* orthorhombic ordered AlP<sub>0.4</sub>As<sub>0.6</sub> (Imm2): AM05 (remark: doubtful: it includes the strain energy of another functional's geometry) enthalpy of formation -0.45 eV per atom
* hexagonal NbCu<sub>2</sub>Al (P6<sub>3</sub>/mmc): r2SCAN-L (remark: doubtful: it includes the strain energy of another functional's geometry) enthalpy of formation -0.09 eV per atom
* trigonal CaZn<sub>3</sub>SSe<sub>3</sub> (P3m1): SCAN+rVV10 (remark: doubtful: the cell isn't fully relaxed) enthalpy of formation -1.02 eV per atom
* monoclinic BaAu<sub>2</sub>SnO<sub>2</sub>Se<sub>2</sub> (C2): BEEF-vdW enthalpy of formation -1.01 eV per atom
* cubic Na<sub>3</sub>SH (Pm-3m): PET-OMat-S (machine-learned potential) enthalpy of formation -0.67 eV per atom
* Co3Cu2Ge (Cmmm): DFT-PBEsol enthalpy of formation 0.05 eV per atom
* Cd2BaP2 (I4/mmm): SCAN+rVV10 enthalpy of formation -0.64 eV per atom
* orthorhombic Zr<sub>3</sub>Ti<sub>3</sub>MnCo<sub>2</sub>Pd<sub>3</sub> (Cmm2): DFT (LDA) (remark: doubtful: it includes the strain energy of another functional's geometry) enthalpy of formation -0.48 eV per atom
* tetragonal Ni<sub>4</sub>BC (P4/mmm): DFT-HSE06 enthalpy of formation 0.12 eV per atom
* monoclinic MgThI<sub>2</sub>Br<sub>4</sub> (C2/m): DFT (LDA) enthalpy of formation -1.74 eV per atom
* trigonal Mg<sub>3</sub>Hg<sub>5</sub>S<sub>6</sub>Se<sub>2</sub> (P3m1): DFT-PBEsol enthalpy of formation -0.62 eV per atom
* tetragonal CaSnS<sub>2</sub> (P4/nmm), initial symmetry P21/m: DFT-PBEsol enthalpy of formation -1.33 eV per atom
* orthorhombic Cu<sub>2</sub>ZnSnSe<sub>2</sub>S<sub>2</sub> (Cmm2): mBEEF (remark: doubtful: it includes the strain energy of another functional's geometry) enthalpy of formation -0.43 eV per atom
* Li6S2Se (I4/mmm): DFT-r2SCAN enthalpy of formation -1.49 eV per atom
* rhombohedral In<sub>2</sub>Ga<sub>3</sub>SbAs<sub>4</sub> (R3m): DFT (LDA) enthalpy of formation -0.19 eV per atom
* hexagonal ScCu<sub>5</sub> (P6/mmm): DFT-PBEsol enthalpy of formation -0.13 eV per atom
* Ba4SiGeTe4Se4 (Pm): DFT-r2SCAN enthalpy of formation -1.41 eV per atom
* Li3ScBi2 (P-3m1): DFT-PBEsol enthalpy of formation -0.62 eV per atom
* cubic Au<sub>4</sub>Mg<sub>3</sub>In<sub>5</sub> (P-43m): r2SCAN+rVV10 enthalpy of formation -0.40 eV per atom
* Sr2CaInN3 (P4/mmm): DFT-HSE06 (remark: doubtful: it includes the strain energy of another functional's geometry) enthalpy of formation -0.37 eV per atom
* K2AgOBr (P4/mmm, tetragonal): DFT-r2SCAN enthalpy of formation -1.33 eV per atom
* tetragonal AgGa<sub>2</sub>BiSe<sub>2</sub> (I-4m2): DFT-PBEsol enthalpy of formation -0.18 eV per atom
* monoclinic Pb<sub>3</sub>O<sub>4</sub> (P2<sub>1</sub>/c): DFT (LDA) enthalpy of formation -1.17 eV per atom [measured: Pb3O4 (red lead, P42/mbc): formation enthalpy = -171.7 kcal/mol (298 K)]
* trigonal Ga<sub>3</sub>Al<sub>3</sub>Sb<sub>4</sub>As<sub>2</sub> (P3m1): DFT-PBEsol enthalpy of formation -0.18 eV per atom